DFT results

With DFT-LDA, we obtain for the (11-20) surface of InAl2P2As (P3m1) (10.0 Å film) (remark: doubtful: it includes the strain energy of another functional's geometry) a surface energy of 0.92 J/m2.
Calculations on the (10-10) surface of wurtzite silicon carbide (13.3 Å film, hydrogen-capped) with GGA-PBEsol yield an electron affinity of 2.48 eV.
With GGA-PBE, we obtain for a neutral P vacancy in NbPO5 (P4/nmm) (28-atom cell) a mean outward shift of the defect site's first shell of neighbours of -0.143 Å and a largest shift of a host atom of 0.321 Å.
Calculations on the (100) surface of ordered Sn0.5Si0.5 (I-4m2) (13.4 Å film) with GGA-PBE yield a calculated band gap of 0.00 eV.
Calculations on Si substituting for Al in ScAlO3 (R32) (1 in 8) with GGA-PBE (remark: doubtful: it includes the strain energy of another functional's geometry) yield a substitution energy of 3.63 eV.
Calculations on the (110) surface of L10 AuCu (8.1 Å film) with DFT-LDA yield a work function of 5.30 eV.
Calculations on a 2D sheet of CrTaTe4 (Pmn21) (2 layers) with r2SCAN+rVV10 yield a magnetic moment of 0.49 μB/atom.
Calculations on the (110) surface of WMo (Cmme) (5.1 Å film) with GGA-PBEsol yield a surface energy of 3.46 J/m2.